First-principles data

| compound | space group | system | theory | remark | result |
|---|---|---|---|---|---|
| amorphous oxide of In and Ga in the atomic ratio 1:1 | - | O atom (bonded to 3 In and 1 Ga; to 1 In and 2 Ga without the defect; 3.60 Å from the defect) at interstitial H (charge -1; as a hydroxyl; nearest metals Ga at 2.5 Å, In at 2.5 Å, In at 2.7 Å, In at 2.7 Å and In at 2.8 Å) | HSE06 on r²SCAN geometries | such values missed their lab check; a learned potential made the glass; it may ionize in a larger cell; metals trap two of the electrons, and in HSE06 such forms are almost never as stable as charge +1; includes a lasting rearrangement of the glass | ¹⁷O quadrupole coupling C_Q (eQV_zz/h) -2.94 MHz |
| amorphous InGaZnO_x (In/Ga/Zn molar ratio 1/3/2) | - | In atom (neighbours O at 2.05, 2.09, 2.13, 2.15 and 2.15 Å; nearest metal Ga at 2.92 Å), defect-free, melt-quenched sample 8 | HSE06 ΔSCF on r²SCAN geometries | not checked against measurements; a learned potential made the glass | core-electron binding energy shift ΔCEBE of In 3d from the In mean in the defect-free film 0.18 eV |
| Si₂H₆* → SiH₃SiH₂* + H* on Co/Si-terminated CoSi(100) with 1.9 EtCp/nm² preadsorbed | - | 1.56 nm² of surface per periodic cell | r²SCAN+rVV10//rev-vdW-DF2 | the same calculation in rev-vdW-DF2 missed its lab check on clean surfaces' barriers; the slab's lower magnetic state isn't used; the clean surface's value is doubtful; the clean surface's cell may differ in width | difference in gas-referenced transition-state energy between the covered and clean surfaces (covered − clean) 0.05 eV |
| SiC | F-43m | P on Si's site at the C core of the 90° Shockley partial, Burgers vector 1/6⟨112⟩, line along ⟨110⟩, glide plane (111), core structure: glide set, with the double-period reconstruction, one defect per 12.3 Å of line | HSE06 on r²SCAN geometries | the same calculation in r2SCAN missed its lab check in Si | E_b to the dislocation (E_b > 0 attractive), E_F − E_VBM = 0.55 eV 0.30 eV; E_b to the dislocation (E_b > 0 attractive), E_F − E_VBM = 2.23 eV 0.30 eV |
| wurtzite zinc oxide | P6₃mc, #186 | Cu-N pair (Cu_Zn–N_O), charge +3, spin 1/2, about Cs symmetry, nucleus: O with 4 Zn at 1.91 to 2.10 Å, 4.01 Å from the atom with the most spin | HSE06 | may be spin-contaminated | principal component of A(¹⁷O) with the smallest absolute value 5.80 MHz; ¹⁷O A-tensor eigenvalue of intermediate magnitude 6.18 MHz; ¹⁷O A-tensor eigenvalue of largest magnitude 13.4 MHz; core spin-polarisation contribution to A_iso(¹⁷O) -1.84 MHz |
| Mg on Ru's site in amorphous Ru70Ta30 | - | mean over sites | r2SCAN | a learned potential made the glass | q_Bader(Mg) 1.56 e; V_B(Mg) 4.8 Å3; local magnetic moment of Mg 0 μB; nearest-neighbor distance of Mg 2.54 angstrom |
| CH₂CCHC(CH₂)O* → CH₂CCHCCH₂* + O* step on the (001) face of Al/Cu-terminated η2-CuAl, indexed with b < c < a | - | - | harmonic transition-state theory on RPBE//rev-vdW-DF2 | a much lower path may exist | log₁₀ of the forward rate constant k_f (s⁻¹) at 200 °C -4.0; log₁₀ of the forward rate constant k_f (s⁻¹) at 300 °C -1.0; log₁₀ of the forward rate constant k_f (s⁻¹) at 400 °C 1.1; log10 of the reverse rate coefficient in s⁻¹ per surface site at 300 °C, for unit coverages of the reacting species -4.5 |
| GaAlSb2 | P-4m2 | Cr on Al's site, an ordered alloy | HSE06 | this method missed its lab check on levels | PL FWHM (300 K, electron capture, initial charge 0) 0.20 eV |
| ZrF₄ (amorphous) | - | reaction Zr* + 4 F* + 3 HI(g) → Zr vacancy + ZrFI3(g) + 3 HF(g) at a top Zr atom (originally bonded to 6 F), simulation cell with a 1.39 nm² cross-section parallel to the surface | HSE06-D3(BJ)//r²SCAN+rVV10 | r2SCAN+rVV10 missed its lab check on which materials etch; one site of one small amorphous model | overall ΔE per removed atom 3.35 eV |
| amorphous oxide of In and Zn in the atomic ratio 2:1 | - | O atom (bonded to 3 In and 1 Zn; 3.69 Å from the defect) at interstitial H (charge +1; as a hydroxyl; nearest metals In at 2.6 Å, In at 2.6 Å, In at 2.9 Å, In at 3.4 Å and In at 3.5 Å) | r2SCAN | not checked against measurements; a learned potential made the glass; without the cell's charged background, about 0.2 eV higher per unit of positive charge; with the core hole its sign may differ | O 1s binding energy shift without final-state effects, relative to the O average in the defect-free film 0.25 eV; defect-induced initial-state shift in the O 1s binding energy of the same atom 0.22 eV |
| [WO₂Cl₂(H₂O)₂]/[WOCl₂(OH)₂(H₂O)]⁻ redox pair in water | - | - | PBE0-D3(BJ)/SMD//B3LYP-D4 with 12 explicit outer waters | the method's mean absolute error on like measurements is 0.19 V | E°_red (vs. SHE) -0.05 V |
| interstitially incorporated H close to where an amorphous Al₂O₃ film meets bixbyite-phase In₂O₃(001) | - | within amorphous Al₂O₃, 4.9 Å off interface 2, attached to 1 O in charge state q = +1, to 2 Al in charge state q = -1 | HSE06 | one site in one model; its depth differs with its charge; this method missed its lab check | defect effective U parameter centered on charge state 0 -3.15 eV |
| OH- and H-passivated Ge(100)-2×1 (one of each per dimer, OH lining one side of the row and H the other) | - | F atom (in F2N; bonded to N; one of 2 alike) of reacted NF3 (split into F2N (on Ge) and F (on Ge)), coverage 0.78 × 10¹⁴ cm⁻² | HSE06 ΔSCF on r²SCAN+rVV10 geometries | not checked against measurements; other products may be lower; less sure, as electrons probably drifted into a level that the hole pulls down | F 1s XPS chemical shift referenced to the F atom bonded to N in the free NF₃ molecule -4.03 eV |
| the reaction SiH2Cl2* → SiHCl2* + H* on Si-terminated CoSi2(111) precovered with 5.4 Co per nm² | - | 1.12 nm² cell | harmonic transition-state theory on RPBE//rev-vdW-DF2 | an adsorbed state may be short-lived; it may split as it lands | log₁₀ of the forward rate constant k_f (s⁻¹) at 200 °C 12.8; log₁₀ of the forward rate constant k_f (s⁻¹) at 300 °C 12.8; log₁₀ of the forward rate constant k_f (s⁻¹) at 400 °C 12.8 |
| Cr adatom on bare MgO(100) | - | - | transition-state theory on PBEsol with r²SCAN+rVV10's prefactor | the same calculation in r2SCAN+rVV10 missed its lab check on barriers | rate constant k_hop(25 °C) per path, easiest direction 1e+08 s⁻¹; rate constant k_hop(100 °C) per path, easiest direction 7e+08 s⁻¹; rate constant k_hop(250 °C) per path, easiest direction 6.2e+09 s⁻¹; rate constant k_hop(400 °C) per path, easiest direction 2.1e+10 s⁻¹ |
| WO₃ in the amorphous state | - | reaction W-O + NH3 → W-NH2 + H-O of one molecule with one W-O bond, one typical bond, r = 1.93 Å, θ(W–O–W) = 109°, nearest neighbors of attacked W: 6 O, of leaving O: 2 W | PBE0-D3(BJ) on r²SCAN+rVV10 geometries | barely checked against measurements; a learned potential made the glass; its cells are open ones, with large voids; probably about 0.2 eV too low, to judge by coupled cluster on molecules; the search is unsure in glasses with a metal; the attacked bond doesn't fully break | reaction barrier measured from the free molecule and the empty glass 0.66 eV; barrier height from the molecule's lowest-energy configuration adjacent to the bond 1.42 eV |